With LDA on r2SCAN+rVV10 geometries, we obtain for a freestanding Hf0.5Zr0.5O2 membrane with (001) faces and 6 cation layers, derived from the polar oIII polymorph (Pca2_1) (polar axis c, Hf and Zr in alternate planes, with 1 × (O replaced by N on the positive face and H⁺ added on the negative face) per 26 Å² cell) (remark: not checked against measurements; rough, as the bare film leaves this phase) an energy change from the bare film (per pair of charges put on the faces, taking up NH3 and giving off H2O, negative if favorable) of 2.356 eV. Calculations on a freestanding HfO2 membrane with (101) faces and 12 cation layers, derived from the polar oIII polymorph (Pca2_1) (1 O²⁻ relocated to the positive face from the negative face for every 73 Å², 1 by 2 surface cell, polar direction parallel to c) with LDA on r2SCAN+rVV10 geometries (remark: not checked against measurements; the bare film is only metastable) yield an energy change from the bare film (per pair of charges put on the faces, negative if favorable) of -3.029 eV. Calculations on a t-ZrO2 (112) slab in vacuum (P42/nmc, 8 cation layers) (top and bottom surfaces each with 1 H2O added per 37 Å², Miller indices of the 3.6 × 3.6 × 5.2 Å cell) with one-shot HSE06 on r2SCAN+rVV10 orbitals and geometries (remark: the same calculation in r2SCAN+rVV10 missed its lab check; the bare film is only metastable; it may have no barrier to the lower form; only metastable) yield an energy change from the bare film (per H2O taken up, negative if favorable) of -2.177 eV.